- monoclinic Ba2 Se4 Si1 (P2₁/m): r²SCAN+rVV10 highest phonon frequency ω_max 451 cm^-1, frequency of the highest longitudinal optical (LO) mode at the Γ point 450 cm^-1, average phonon frequency 149 cm^-1, Debye temperature from the mean phonon frequency 287 K, largest gap in the phonon spectrum 173 cm^-1, vibrational energy at 0 K 27.8 meV per atom
- trigonal Ba1 O6 Te1 V1 (P3̄1c): r2SCAN highest phonon frequency ω_max 720 cm^-1, average phonon frequency 367 cm^-1, Debye temperature from the mean phonon frequency 705 K, largest gap in the phonon spectrum 25 cm^-1, vibrational energy at 0 K 68.3 meV per atom, mass-specific isochoric heat capacity at 298 K 0.408 J g⁻¹ K⁻¹
- CaNiSi2O6 (C2/c): r²SCAN+U highest phonon frequency ω_max 1143 cm^-1, frequency of the highest longitudinal optical (LO) mode at the Γ point 1117 cm^-1, average phonon frequency 468 cm^-1, Debye temperature from the mean phonon frequency 897 K, largest gap in the phonon spectrum 159 cm^-1, vibrational energy at 0 K 87.0 meV per atom
- BaDy2CuO5 (Pnma): r2SCAN highest phonon frequency ω_max 610 cm^-1, frequency of the highest longitudinal optical (LO) mode at the Γ point 610 cm^-1, average phonon frequency 279 cm^-1, Debye temperature from the mean phonon frequency 536 K, largest gap in the phonon spectrum 0 cm^-1, vibrational energy at 0 K 51.9 meV per atom